vacuum-separated Hf0.5Zr0.5O2 (100) slab containing 6 cation planes and constructed from the antipolar orthorhombic structure (space group Pbca), indices in the a, b, c = 10.0, 5.2, 5.1 Å setting, Hf/Zr alternating plane by plane, after adsorption of 3 H2O per side per 27 Å² cell by r2SCAN+rVV10 (remark: not checked against measurements; some molecules are loosely bound and turn easily; sensitive to the arrangement of H) → mean Bader charge of H2O bound to no cations (at the face with the lower vacuum level) 0.00 e
freestanding HfO2 membrane with (-101) faces and 8 cation layers, derived from the monoclinic P21/c polymorph, adsorbate density 5 H2O/35 Å² on each face by r2SCAN+rVV10 (remark: not checked against measurements; some molecules are loosely bound and turn easily; sensitive to the arrangement of H) → mean Bader charge of H2O bound to no cations (at the face with the higher vacuum level) 0.00 e, average bond length of 1-fold cation-coordinated H2O at the termination with the higher vacuum level 2.28 Å, mean QTAIM charge of H2O bonded to 1 cation at the surface with the higher vacuum energy level 0.02 e